Q: What does r2SCAN+rVV10 give for Tm2O2(CN2) (P-3m1) (remark: 4f levels left out)?
A: The computed band gap is 4.34 eV.

Task: estimate the DFT-LDA result for a (101)-oriented surface of orthorhombic lithium strontium nickel nitride Li₃Sr₃Ni₄N₄ (Immm, orthorhombic) (NSP calculation).
Answer: work function 2.81 eV

Q: What does Eliashberg theory (on r2SCAN's linear response, with PBEsol's spin-orbit correction) give for Y2ReAl3 (R-3m) (spin-orbit: if heavy)?
A: The superconducting temperature by isotropic Eliashberg theory in r2SCAN, with any correction for spin-orbit coupling is 1.7 K, the superconducting temperature by anisotropic Eliashberg theory in r2SCAN, with any correction for spin-orbit coupling is 1.8 K, the electron-phonon coupling λ in r2SCAN, with any correction for spin-orbit coupling is 0.56, the logarithmic mean energy of the phonons that couple in r2SCAN, with any correction for spin-orbit coupling is 14.0 meV, the Sommerfeld coefficient γ in r2SCAN, with any correction for spin-orbit coupling is 12.05 mJ/(mol K²) and the London penetration depth without defects in r2SCAN, with any correction for spin-orbit coupling is 63 nm.

Task: estimate the r2SCAN meta-GGA result for tetragonal Zr₂Si (dizirconium silicide) (I4/mcm, tetragonal).
Answer: resistivity at 300 K of a square wire 8 nm wide in r2SCAN, with any correction for spin-orbit coupling 20.0 μΩ cm, Drude lifetime of the electrons at 300 K in r2SCAN, with any correction for spin-orbit coupling 19.1 fs, phonon-limited resistivity at 77 K by Ziman's formula in r2SCAN, with any correction for spin-orbit coupling 2.44 μΩ cm, plasma energy in r2SCAN, with any correction for spin-orbit coupling 3.54 eV, rise of the phonon-limited resistivity with temperature at 300 K in r2SCAN, with any correction for spin-orbit coupling 0.380 % per K and ratio of the highest to the lowest resistivity by direction 2.61